{"formula": "Rh3MnAs4", "sg": "Pm", "xc": "GGA-PBEsol", "volume [Å³ per atom]": 14.8}
{"formula": "anatase titanium dioxide", "sg": "I41/amd", "xc": "MACE-MPA-0 (machine-learned potential)", "elastic Debye temperature [K]": 567.2, "experiment": "TiO2 (phase not stated): Debye temperature 760 K (calorimetric, low-temperature limit)"}